Calculated properties

loss of one H atom from adsorbed CH$_2$CCH to the surface, forming CH$_2$CC* and H*, on Al-terminated Ni$_2$Al$_3$(10$\bar{1}$1) was studied in rev-vdW-DF2 (remark: this method missed its lab check), where its forward barrier E$_a$,fwd, referenced to the adsorbed reactant equals 1.57 eV.
Si–N hydrolysis at Si(NH$_2$)$_2$-NH in cyclic Si(NH$_2$)$_2$NH(SiH$_2$NH)$_3$ (silicon nitride cluster model, aq, H$_3$PO$_4$-assisted) (3 further explicit waters, etchant at 1 mol/L, an alternative to the lowest path found, associative path) was studied in ωB97M-V/SMD//B3LYP-D4 (remark: this method missed its lab check; ωB97M-V's Si-N barriers are far below those from measured etch rates), where its Δ‡G at 25 °C (greatest increase from the reactants or any preceding local minimum) equals 63.0 kJ mol⁻¹.
Zn on Al's site next to a vacancy of O in α-Al2O3 (R-3c) (charge +2, spin 1/2, about C1 symmetry, nucleus: O with 3 Al at 1.84 to 2.03 Å and 1 Zn at 2.01 Å, 2.55 Å from the atom with the most spin) was studied in DD-PBE0 on HSE06 geometries (remark: the sign means little, as η is near 1), where its ¹⁷O NQCC equals -4.75 MHz.
Within HSE06, the nitrogen–nitrogen complex ($\mathrm{N_{O}}$–$\mathrm{N_{O}}$) in sinoite (Si$_2$N$_2$O) (charge -1, spin 1/2, about Cs symmetry) (remark: this charge is never the stable one) is found to have an integrated spin density summed over all N sites of 0.98 electrons, an integrated spin density summed over all O sites of 0.01 electrons and an integrated spin density summed over all Si sites of 0.01 electrons.
Within r2SCAN on HSE06 geometries, the silicon–titanium complex ($\mathrm{Si_{N}}$–$\mathrm{Ti_{Si}}$) in β-Si$_3$N$_4$ (P6$_3$/m) (charge +2, spin 3/2, on the N site with 3 Si at a mean 1.74 Å, about Cs symmetry, nucleus: Si with 4 N at 1.72 to 1.79 Å, 3.5 Å from the atom with the most spin, mean of 2 alike) (remark: the ground state is unsure) is found to have a local spin population from Voronoi analysis of 0.004 electrons.
Within PBEsol, the band of the symmetric N-C stretch of CH3 bonded to N (3 modes per cell) at the reacting site after the step Ge-H* + Hf(NMe2)4 → Ge-Hf(NMe2)3* + HNMe2 on Ge(100)-(2×1), with one H on each dimer atom (1.3 nm² cell) (remark: not checked against measurements; the product may have lower forms) is found to have an I$_{IR}$ per cell (E ⊥ surface) of 16 km/mol.
Within PBE0-D3(BJ) on r2SCAN+rVV10 geometries, the reaction Na-O + NH3 → Na-NH2 + H-O of one molecule with one Na-O bond in a-Na$_2$Si$_2$O$_5$ (at one 2.2 Å bond picked for a low transition state and for a low product, with the attacked Na bonded to 3 O, and the leaving O to 1 Si and 2 Na at angles of 87° and 145° to the bond) (remark: the same calculation in r2SCAN+rVV10 missed its lab check on reaction energies; a learned potential made the glass; other bonds change too; the search is unsure in glasses with a metal; includes a lasting rearrangement of the glass) is found to have an overall reaction energy from the free gas molecule and guest-free glass to the product (negative if downhill) of 0.29 eV.
Within r2SCAN+rVV10, a loss peak (mostly the O-H stretch of hydrogen-bonded OH bonded to two Hf) in the infrared difference spectrum (after less before, reacting groups only, field normal to the surface, 20 cm-1 line width) of the step O-H* + ZrCl4 → O-ZrCl3* + HCl on hydroxylated m-HfO$_2$($\bar{1}$11) with 2.3 terminal and 2.3 bridging OH groups per nm² (1.3 nm² cell) (remark: not checked against measurements; the product may have lower forms) is found to have a per-cell reduction in infrared intensity I$_{IR}$, from peak height as a single-line equivalent of 75 km/mol.
Co/Si-terminated CoSi$_2$(110) with adsorbed CH$_3$C(CH)O was studied in RPBE//rev-vdW-DF2 (remark: the same calculation in rev-vdW-DF2 missed its lab check), where its E$_f$ [CH$_4$(g)/H$_2$O(g)/H$_2$(g) reference] equals 3.32 eV.
A Zn atom (bonded to 4 O; 3.68 Å from the defect) at an O vacancy (charge +2; the missing O was bonded to 2 In and 2 Zn; nearest metals Zn at 1.9 Å, In at 1.9 Å, Zn at 2.0 Å, In at 2.5 Å and Zn at 3.0 Å) in amorphous In-Zn-O with In:Zn = 1:2 was studied in HSE06 on r2SCAN geometries (remark: such values missed their lab check; a learned potential made the glass), where its ⁶⁷Zn quadrupole coupling constant (C_Q) equals -12.6 MHz.
The reaction Al(CH3)3(g) + H* → Al(CH3)2* + CH4(g) (exchange with a surface group; the two bonds swap partners) at a surface Si atom on H-covered 4H-SiC(11-20) (1.07 nm² cell) was studied in RPBE//r2SCAN+rVV10 (remark: not checked against measurements), where its activation energy E$_a$ measured from the adsorbed state equals 1.74 eV, its transition state energy E$_{TS}$ referenced to the non-interacting reactants equals 1.93 eV, its ΔE‡_rev (adsorbed products → TS) equals 1.53 eV and its overall energy barrier including desorption (largest rise from any state to a subsequent one) equals 1.93 eV.
Within PBEsol on HSE06 geometries, Cu on Zn's site next to Na on Zn's site in wurtzite ZnO (P63mc) (charge -1, spin 1/2, about Cs symmetry, nucleus: O with 3 Zn at 1.95 to 1.97 Å and 1 Cu at 2.00 Å, 2.0 Å from the atom with the most spin, mean of 2 alike) is found to have an a$_{iso}$(¹⁷O) of -16.8 MHz, an A$_{dip}$(¹⁷O) (A∥ = A$_{iso}$ + 2A_dip) of -11.3 MHz, a ¹⁷O NQCC of -0.81 MHz and a local spin population from Voronoi analysis of 0.067 electrons.
Within PBEsol on HSE06 geometries, Al on La's site next to Al on La's site in hexagonal La2O3 (P-3m1) (charge +1, spin 1/2, about C1 symmetry, nucleus: O with 1 Al at 1.77 Å and 3 La at 2.53 to 2.66 Å, 3.04 Å from the atom with the most spin, mean of 2 alike) is found to have an a$_{iso}$(¹⁷O) of -2.27 MHz, an A$_{dip}$(¹⁷O) (A∥ = A$_{iso}$ + 2A_dip) of -8.11 MHz, a ¹⁷O NQCC of -0.99 MHz and a local spin population from Voronoi analysis of 0.052 electrons.
Within PBEsol + Landauer transport, (011)-twinned MnP-type NiSi with Ni replaced by Zn at the twin boundary (1.51 solute atoms per nm²) (remark: the same calculation in r2SCAN missed its lab check on pure metals' clean boundaries; may not be converged) is found to have a solute-induced increase in specific grain boundary resistance of -0.070 fΩ m², an ASR (area-specific resistance) of 1.71 fΩ m², a mean reflection coefficient for electrons of 49.3 % and a ballistic Landauer conductance per unit area of 0.2890 ×10¹⁵ S/m².
Within r2SCAN on r2SCAN+rVV10 geometries, intact adsorbed GaCl3 on α-quartz SiO2(0001) with 9.7 geminal silanols per nm² (coverage 0.70 per nm²) is found to have an adsorbate-induced vacuum level shift relative to the adsorbate-free surface of 0.54 eV.
The band of the Ge-H stretch of GeH2 bonded to C and Si (the lower in wavenumber of 2 such; one mode per cell) at the reacting site after the step GeH3CH3(g) → GeH2CH3* + H* (at the two atoms of one dimer (bare Si and bare Si)) on bare Si(001)-2×1 (2.4 nm² cell) was studied in rev-vdW-DF2 (remark: not checked against measurements; the product may have lower forms), where its I$_{IR}$ per cell (E ⊥ surface) equals 0.8 km/mol.
Within RPBE on PBEsol geometries, Pd on Ir's site at the 1/2⟨110⟩ edge dislocation in cubic Ir (Fm$\bar{3}$m) (Burgers vector 1/2⟨110⟩, line along ⟨112⟩, glide plane (111), one defect per 9.4 Å of line) (remark: the same calculation in r2SCAN missed its lab check in other metals) is found to have a binding energy to the dislocation (positive = attractive) of 0.48 eV.
Ga-Lu codoped zincblende AlN with 8.33% and 8.33% of the cations replaced, respectively (stress-free, one quasi-random Al40Ga4Lu4N48 cell) was studied in HSE06 on r2SCAN+rVV10 geometries (remark: not checked against measurements), where its total energy difference with respect to the wurtzite phase equals 56.1 meV per formula unit.
Within LAK on r2SCAN geometries, an O atom (bonded to 3 In and 1 Zn; 2.83 Å from the defect) at interstitial H (charge -1; as H on metal; nearest metals In at 2.0 Å, In at 2.0 Å, Zn at 2.6 Å, Zn at 3.0 Å and Ga at 3.2 Å) in amorphous phase of In-Ga-Zn-O with 5:1:3 cation stoichiometry (remark: such values missed their lab check; a learned potential made the glass; usually not the lowest form at this charge) is found to have a ¹⁷O quadrupole coupling C_Q (eQV_zz/h) of -1.52 MHz.
A surface Ru atom (bonded to 9 Ru, and to 2 C of the adsorbate; level with the adsorbate-free surface's top heavy atom) beside intact adsorbed HfCp2Me2 on clean Ru(0001) surface (coverage 0.99 per nm²) was studied in r2SCAN on r2SCAN+rVV10 geometries (remark: partly dissociated, with a bond stretched by over 18%), where its ground-state partial charge on Ru from Bader analysis equals 0.09 e and its Bader charge of Ru with the core hole (hole charge included) equals -0.20 e.
Within r2SCAN, an In atom (bonded to 5 O and 1 H; to 6 O without the defect; 1.98 Å from the defect) at an O vacancy holding two H (charge +2; as one H on metal and a hydroxyl; the missing O was bonded to 1 In and 2 Ga; nearest metals Ga at 1.9 Å, In at 2.2 Å, Ga at 2.5 Å, Ga at 2.8 Å and Ga at 3.6 Å) in amorphous In-Ga-O with In:Ga = 1:2 (remark: such values missed their lab check, which had only other elements; a learned potential made the glass) is found to have a ¹¹⁵In NMR quadrupolar coupling parameter C_Q of -126 MHz and an electric field gradient asymmetry parameter of 0.49.
Within HISS, a Si dangling bond (backed by three Si, a centre of the Pb family) near the interface of SiO$_2$/Si(001) interface (0.9 Å into the Si from interface 1, total charge 0, reaction: Si-Cl + H2O → Si-OH + HCl) (remark: one path at one site in one model; more than one step, with one saddle converged; not checked against measurements) is found to have a TS energy vs. isolated neutral passivated site + H$_2$O(g) of 1.60 eV.
Within r2SCAN + T-matrix and Boltzmann transport, a nickel atom occupying a gallium lattice site ($\mathrm{Ni_{Ga}}$) in monoclinic Ga$_2$O$_3$ (octahedral Ga site, charge +1, no free-carrier scattering, averaged over directions) (remark: this method missed its lab check on dopants that give free carriers; the defect's scattering is probably a little low; the change in the bonds probably reaches beyond the atoms calculated) is found to have a defect concentration for a 10% reduction in lattice thermal conductivity at room temperature of 1.7e+20 cm^-3.
Within r2SCAN with HSE06 band edges, a strontium atom occupying an aluminum lattice site ($\mathrm{Sr_{Al}}$) in cubic Al$_3$InAs$_4$ (P$\bar{4}$3m) (an ordered alloy, with the pure elements as reservoirs) (remark: not converged with the cell's size; not checked against measurements) is found to have a formation energy ΔE$_f$ with the Fermi level at the center of the bandgap of 0.72 eV and a q minimizing the formation energy E$_f$(q) at E$_F$ = E$_g$/2 above the VBM of -1 e.